{"formula": "Hf2MnPt", "sg": "P4/mmm", "xc": "DFT-r2SCAN", "formation enthalpy [eV per atom]": -0.60}
{"formula": "triclinic Pt4Cu5Al", "sg": "P-1", "xc": "DFT-r2SCAN", "formation enthalpy [eV per atom]": -0.38}
{"formula": "cubic LaAu3", "sg": "Fm-3m", "xc": "DFT-r2SCAN", "real part of the relative permittivity at 633 nm": -17, "imaginary part of the dielectric function at 633 nm": 16}
{"formula": "OsI2F2", "sg": "Cmmm", "xc": "r²SCAN+rVV10 shifted to the HSE06 gap", "n(0)": 2.53, "ε∞": 6.39, "real part of the complex refractive index at 589 nm": 2.98, "birefringence in the long-wavelength limit": 0.677, "optical anisotropy Δn (589 nm)": 0.987, "direct optical absorption onset E_onset at 1 μm⁻¹ [eV]": 1.69}